DFT results

* BInP2 in #160: DFT-PBE D(E) averaged from about 0.2 eV below to about 0.2 eV above E_F 0.054 states/eV per atom
* GeMo in #198: DFT-PBE D(E) averaged from about 0.2 eV below to about 0.2 eV above E_F 0.759 states/eV per atom
* C2NbZr(11-20) surface in #166, 4.8 Å thick film: DFT-PBEsol D(E) averaged from about 0.2 eV below to about 0.2 eV above E_F 0.538 states/eV per atom
* Si4TiV(001) surface in #13, 11.5 Å thick film: DFT-PBE D(E) averaged from about 0.2 eV below to about 0.2 eV above E_F 0.530 states/eV per atom
* NiRu, (101) surface slab, approx. thickness: 8 Å, orientation: {111} (parent cubic basis): DFT-PBE D(E) averaged from about 0.2 eV below to about 0.2 eV above E_F 1.493 states/eV per atom
* Co3Si(0001) surface in #194, 7.8 Å thick film: WC D(E) averaged from about 0.2 eV below to about 0.2 eV above E_F 1.604 states/eV per atom
* CoTi, (110) film, about 12 Å thick, with Pt for the outermost Ti: DFT-PBE D(E) averaged from about 0.2 eV below to about 0.2 eV above E_F 0.809 states/eV per atom, spin polarisation near the Fermi level -48.16 %, maximum local spin moment 1.326 μB
* Ag3In, (111) surface slab, around 10 angstroms thick, outermost indium swapped out for tin: DFT-PBEsol (remark: doubtful) D(E) averaged from about 0.2 eV below to about 0.2 eV above E_F 0.441 states/eV per atom